Computed values

G0W0@r²SCAN, with spin-orbit coupling where it matters, at 300 K predicts that BiScO3 (R3c, #161) has a G0W0 hole density-of-states effective mass of 9.63 m_0.
G0W0@r²SCAN, with spin-orbit coupling where it matters, at 300 K gives ScInTe3 (Cmc21) a G0W0 hole density-of-states effective mass of 0.41 m_0.
G0W0@r²SCAN, with spin-orbit coupling where it matters, at 300 K gives Sr3SnSe2S2 (Cm) (start: r²SCAN, carriers: holes) a G0W0 hole density-of-states effective mass of 0.20 m_0.
G0W0@r²SCAN, with spin-orbit coupling where it matters, at 300 K gives Sr3PbSe2S2 (P4/mmm) (start: r²SCAN, carriers: holes) a G0W0 hole density-of-states effective mass of 0.16 m_0.